Computed values

PbHgF$_{6}$ (space group R$\bar{3}$, No. 148) / vdW-DF2 / frequency of the lowest Γ-point optical mode (negative values denote imaginary frequencies) 65.20 cm⁻¹